* SiGe in No. 186, shear strain of +4.5% between the [11-20] and [1-100] directions: PBE energy relative to the unstrained cell 7.702 meV/atom, shear stress 2.429 GPa
* AuCuSn2 in No. 51, shear strain of +3% between the [100] and [001] directions: PET-OMat-S (machine-learned potential) energy relative to the unstrained cell 1.514 meV/atom, shear stress 0.717 GPa
* cuprite-type Ag2O, +1.5% strain applied along the [110] axis: PBEsol energy relative to the unstrained cell -0.167 meV/atom, uniaxial stress, positive in tension -0.154 GPa
* GdScO3 in Pnma, +3% biaxial strain in the (001) plane: MACE-MPA-0+D3(BJ) (machine-learned potential) energy relative to the unstrained cell 19.03 meV/atom, mean in-plane stress, positive in tension 7.835 GPa
* Mo2S3Se in No. 156, [0001] axis strained by -3%, remaining dimensions unchanged: PET-MAD-S 1.6+D3(BJ) (machine-learned potential) energy relative to the unstrained cell 3.216 meV/atom, uniaxial stress, positive in tension -1.956 GPa
* Al2PAs in No. 160, +1.2% equibiaxial strain in (0001): PBEsol energy relative to the unstrained cell 3.198 meV/atom, mean in-plane stress, positive in tension 1.992 GPa
* In2PAs in P-4m2, -0.8% biaxial strain in the (110) plane: PBEsol energy relative to the unstrained cell 1.056 meV/atom, mean in-plane stress, positive in tension -0.678 GPa
* GeSi3 in No. 115, +1% equibiaxial strain in (100): Tersoff (force field) energy relative to the unstrained cell 2.460 meV/atom, mean in-plane stress, positive in tension 1.881 GPa
* PdNiGeSi in No. 6, +3% equibiaxial strain in (001): PET-OMat-S (machine-learned potential) energy relative to the unstrained cell 13.53 meV/atom, mean in-plane stress, positive in tension 4.881 GPa
* cubic spinel CdIn2O4, +2.4% biaxial (001) strain at constant perpendicular cell length: PET-MAD-S 1.6 (machine-learned potential) energy relative to the unstrained cell 14.51 meV/atom, mean in-plane stress, positive in tension 6.643 GPa
* Ga2Al3As4Sb in No. 160, +3.6% biaxial (10-10) strain at constant perpendicular cell length: PBE energy relative to the unstrained cell 26.32 meV/atom, mean in-plane stress, positive in tension 4.415 GPa
* InGa6AlN8 in P-42m, +2.4% biaxial strain in the (001) plane, other dimensions held: GFN1-xTB (tight binding) energy relative to the unstrained cell 9.695 meV/atom, mean in-plane stress, positive in tension 4.613 GPa
* Zr2Br3Cl5 in No. 1, -1% equibiaxial strain in (001): PBE+D3(BJ) energy relative to the unstrained cell 0.639 meV/atom, mean in-plane stress, positive in tension -0.272 GPa
* A15 Nb3Sb, -2.4% equibiaxial strain in (001): AM05 energy relative to the unstrained cell 27.76 meV/atom, mean in-plane stress, positive in tension -10.56 GPa
* Sr3ZrTi2O9 in No. 123, +2.4% equibiaxial strain in (001): MACE-MPA-0 (machine-learned potential) energy relative to the unstrained cell 15.28 meV/atom, mean in-plane stress, positive in tension 7.390 GPa
* Co3Pd in P-3m1, +3% uniaxial strain along [0001]: PET-OMat-S (machine-learned potential) energy relative to the unstrained cell 8.336 meV/atom, uniaxial stress, positive in tension 7.200 GPa
* gamma-WO3, -1% equibiaxial strain in (001): PET-OMat-S (machine-learned potential) (remark: doubtful) energy relative to the unstrained cell 1.196 meV/atom, mean in-plane stress, positive in tension -1.148 GPa
* WMo3Te8 in No. 44, -1.5% equibiaxial strain in (010): rev-vdW-DF2 (remark: doubtful) energy relative to the unstrained cell 5.682 meV/atom
* CsCl-type AgF, -2% equibiaxial strain in (001): PBEsol energy relative to the unstrained cell 3.753 meV/atom, mean in-plane stress, positive in tension -2.074 GPa
* SnSi5Ge6 in No. 156, -1.5% equibiaxial strain in (0001): r²SCAN energy relative to the unstrained cell 5.640 meV/atom, mean in-plane stress, positive in tension -2.876 GPa
* CdTeMoO6 in P-421m, +2.4% biaxial strain in the (001) plane, other dimensions held: PBE+D3(BJ) energy relative to the unstrained cell 8.303 meV/atom, mean in-plane stress, positive in tension 4.044 GPa
* Na3LiS4 in No. 164, +2.4% biaxial (0001) strain at constant perpendicular cell length: SevenNet-l3i5+D3(BJ) (machine-learned potential) energy relative to the unstrained cell 5.190 meV/atom, mean in-plane stress, positive in tension 1.647 GPa
* K2ClBr in No. 166, +1.6% equibiaxial strain in (0001): PBE energy relative to the unstrained cell 1.175 meV/atom, mean in-plane stress, positive in tension 0.354 GPa
* Ga2NAs in No. 156, +2.4% equibiaxial strain in (0001): MACE-MPA-0+D3(BJ) (machine-learned potential) energy relative to the unstrained cell 7.850 meV/atom, mean in-plane stress, positive in tension 3.110 GPa
* Cs2LuAgI6 in No. 225, shear strain of +0.75% between the [110] and [001] directions: PBEsol energy relative to the unstrained cell 0.060 meV/atom, shear stress 0.059 GPa
* MgZn2O3 in P3m1, +3% biaxial strain in the (10-10) plane, other dimensions held: rigid-ion Morse (force field) energy relative to the unstrained cell 18.02 meV/atom, mean in-plane stress, positive in tension 7.651 GPa
* defect chalcopyrite HgGa2S4 in No. 82, +2% strain applied along the [001] axis: CHGNet 0.3.0 (machine-learned potential) energy relative to the unstrained cell 0.412 meV/atom, uniaxial stress, positive in tension 0.324 GPa
* MgGeN2 in No. 156, +2% equibiaxial strain in (0001): PBE+D3(BJ) energy relative to the unstrained cell 8.841 meV/atom, mean in-plane stress, positive in tension 5.566 GPa
* Ag2CuAl2 in No. 71, -0.5% equibiaxial strain in (001): PET-MAD-S 1.6 (machine-learned potential) energy relative to the unstrained cell 0.370 meV/atom, mean in-plane stress, positive in tension -0.752 GPa
* NbNiSi in No. 216, -2.25% biaxial (111) strain at constant perpendicular cell length: SevenNet-0 (machine-learned potential) energy relative to the unstrained cell 17.73 meV/atom, mean in-plane stress, positive in tension -8.774 GPa
* pretulite (ScPO4), +1.5% strain applied along the [110] axis: PBEsol energy relative to the unstrained cell 0.657 meV/atom, uniaxial stress, positive in tension 1.669 GPa
* Pb3Sn2S2Se3 in No. 166, +3% biaxial (10-10) strain at constant perpendicular cell length: PET-MAD-S 1.6 (machine-learned potential) energy relative to the unstrained cell 16.88 meV/atom, mean in-plane stress, positive in tension 2.996 GPa